DFT results

* C₃₂H₁₆GeI₂N₈ (P1̄): r²SCAN+rVV10 ⟨V_Bader⟩(Ge) 8.6 Å3, ⟨V_Bader⟩(C) 10.0 Å3, ⟨V_Bader⟩(N) 15.0 Å3, ⟨V_Bader⟩(H) 7.0 Å3, ⟨V_Bader⟩(I) 50.3 Å3
* NiScB₂ (Pnma): r²SCAN ρ × λ (worst axis) 21.8 ×10⁻¹⁶ Ω m²
* BiPdBaSb (Cmcm): r²SCAN+rVV10 cell volume per atom 29.2 Å³ per atom
* KRh(SO4)2 (C2/m): r²SCAN shifted to the HSE06 gap refractive index in the long-wavelength limit 1.75, electronic dielectric constant 3.08, refractive index n (λ = 589 nm) 1.79, long-wavelength Δn 0.034, birefringence at 589 nm 0.044, reciprocal dispersive power 30
* Zn₁₁CuY (C2/m): r²SCAN interband imaginary permittivity ε″ at 3 eV 19, interband imaginary permittivity ε″ at 5 eV 5.3
* La4Pd2Ga5 (P2/m): r²SCAN unscreened intraband plasma energy 3.46 eV, minimum unscreened plasma energy over polarizations 2.50 eV, lowest-energy plasmon 12.60 eV, quasi-static Q_LSPR (−ε1/ε2) at 633 nm 0.41, solar absorptance of an opaque sample 37 %, visible light transmittance of a 10 nm film 29 %
* MgPtCuGa (F-43m): r²SCAN unscreened intraband plasma energy 8.06 eV, lowest-energy plasmon 14.98 eV, quasi-static Q_LSPR (−ε1/ε2) at 633 nm 2.2, solar absorptance of an opaque sample 26 %, visible light transmittance of a 10 nm film 58 %, average imaginary part of the interband relative permittivity (800–2500 nm) 19
* BaMgPtAg (R3m): r²SCAN wavelength of the dip in reflectivity 460 nm, reflectivity at the dip wavelength 40 %